## c-Si, Si vacancy next to a Li interstitial defect, charge +1, spin 1, about Cs symmetry, nucleus: Si with 3 Si at 2.31 to 2.35 Å and 1 Li at 2.46 Å, with the most spin, mean of 2 alike
DD-PBE0 on HSE06 geometries results
remark: the isotropic part lacks core polarization
isotropic ²⁹Si hyperfine coupling a: -33.3 MHz
axial ²⁹Si hyperfine coupling b (A∥ = a + 2b): -21.3 MHz